Formula & Space group & System & Functional & Remark & Result \\
\hline
In3AlAsSb3 & Amm2 & S substituting for As, 1 in 4 & r²SCAN+D3(BJ) & - & substitution energy 0.0 eV \\
scandium telluride Sc8Te & P-62m & neutral point defect V_Sc (13-fold site), 27-atom supercell & HSE06 & - & density of states within about 0.4 eV of the Fermi level 0.754 states/eV per atom \\
Ag3Cu4 & R3 & Li substituting for Cu (site 1 of 2), 6.25% Li & HSE12s & - & density of states within about 0.4 eV of the Fermi level 0.233 states/eV per atom \\
rubidium lithium zinc oxide RbLiZnO2 & C2/m & (1 1 0)-oriented surface, slab thickness = 12.7 Å & PBEsol & - & ionization potential 3.4 eV \\
cobalt nickel silicide Co3Ni2Si10 & I4/mmm & - & HSE06 & - & formation energy -0.4 eV/atom \\
yttrium tin sulfide Y5SnS4 & I4/m & point defect C_S, substitution level 1/12 & optB88-vdW & doubtful: it includes the strain energy of another functional's geometry & substitution energy 3.0 eV \\
hafnium titanium chromium carbide HfTi2CrC4 & C2/m & - & PBEsol & - & lowest optical phonon at the zone centre (negative if imaginary) 161.7 cm⁻¹ \\
Zr-Cu-Sn compound ZrCu2Sn & P6_3/mmc & neutral point defect H_i, 32-atom supercell & SOGGA & - & density of states within about 0.4 eV of the Fermi level 0.371 states/eV per atom \\
Sr2Sn & - & (001) film, about 10 Å thick, with Ba for the outermost Sr & r2SCAN & - & ionization potential 2.2 eV \\
Ta2Co3Sn & - & (10-10) film, about 13 Å thick (on the ordered crystal's own axes), with Ni for the outermost Co & r2SCAN & - & work function 4.5 eV \\
LaTlI & P-3m1 & sheet, 2 layers & r²SCAN+D3(BJ) & - & cleavage energy 0.2 J/m2 \\
In4GaTe3Se2 & R-3m & (11-20) surface, 6.3 Å film & r2SCAN & - & work function 4.6 eV \\
Sn3GeSi2 & Cm & point defect Pb_Sn (site 2 of 6), substitution level 1/18 & optB86b-vdW & doubtful: it includes the strain energy of another functional's geometry & substitution energy 0.7 eV \\
Cd7HgS4Se4 & P1 & neutral point defect V_Cd (site 2 of 7), 32-atom host supercell, chemical potentials taken from the elemental phases & LDA & - & formation energy 3.6 eV \\
Sr-Au-Zn-In compound SrAu4ZnIn & I-4m2 & (1 0 0)-oriented surface, slab thickness = 3.5 Å & HSE06 & - & theoretical band gap 0.0 eV \\
Ag-Sn compound Ag4Sn & I4/m & - & PBEsol & - & formation energy 0.0 eV/atom \\
Fe-Co-Ni compound Fe5Co4Ni & P4/m & - & EAM (force field) & - & bulk modulus 175 GPa \\
WMo3SSe7 & P3m1 & neutral Se interstitial, 36-atom cell, from the pure elements & PET-OMat-S (machine-learned potential) & doubtful: it includes the strain energy of another functional's geometry & formation energy 2.4 eV \\
WFeCo2 & P4/mmm & Ni substituting for Fe, 1 in 8 & SevenNet-l3i5 (machine-learned potential) & - & substitution energy -0.3 eV \\
Ba2Y2O5 & C2/m & (010) surface, 8.5 Å film & HSE12 & - & electron affinity 0.8 eV \\
TaSn3Te6Se2 & Pm & - & r²SCAN+rVV10 & doubtful & reflectance at 589 nm 35.07 %; refractive index at 589 nm 2.928 \\
Fe-Co-Ni compound FeCo3Ni8 & P-31m & - & MEAM (force field) & - & elastic constant C44 78.39 GPa; Poisson's ratio (Hill average) 0.305; longitudinal speed of sound in a polycrystal 6.051 km/s; transverse speed of sound in a polycrystal 3.204 km/s; elastic Debye temperature 478.1 K \\
platinum zinc antimonide Pt3ZnSb2 & Cmcm & - & vdW-DF2 & - & volume 22 Å³/atom \\
tin iridium platinum oxide SnIrPtO6 & Cm & - & SevenNet-0 (machine-learned potential) & doubtful: it includes the strain energy of another functional's geometry & formation energy -0.8 eV/atom \\
PtGeS2Se & C2/m & point defect P_S (2-fold site), dopant: P, 5% & HSE06 & - & theoretical widest gap near the Fermi level 1.199 eV; theoretical gap between filled and empty levels 1.199 eV; net spin moment of the cell 1 μB; largest spin moment on one atom 0.471 μB \\
gold antimonide Au2Sb & P6_3/mmc & (11-20)-oriented surface, slab thickness = 10.4 Å & r2SCAN & - & surface energy 0.8 J/m2 \\
spinel Ni2GeO4 & - & point defect Cr_Ge, substitution level 1/4 & r2SCAN & doubtful & largest spin moment on one atom 1.830 μB \\
cesium strontium chloride CsSrCl3 & P4/mbm & - & HSE06 & - & lattice constant a 7.909 Å; lattice constant c 5.765 Å; density 3.010 g/cm³; mean distance to the nearest neighbour 3.018 Å; shortest distance between two atoms 2.873 Å \\
RuInO4 & P2/c & - & PBEsol & not the ground state & magnetic moment 0.3 μB/atom \\
VCu3O6 & Cmc21 & (100) surface, 7.9 Å film & HSEsol & - & electron affinity 6.0 eV \\
RhTeCl & - & neutral point defect V_Rh in a sheet, 36-atom supercell & HSE06 & - & theoretical widest gap near the Fermi level 1.037 eV; theoretical gap between filled and empty levels 1.037 eV; net spin moment of the cell 1 μB; largest spin moment on one atom 0.212 μB \\
Mo-Cr-Ir compound MoCr4Ir & F-43m & neutral point defect Mo_Ir, 24-atom supercell & PBEsol & - & density of states within about 0.4 eV of the Fermi level 1.092 states/eV per atom \\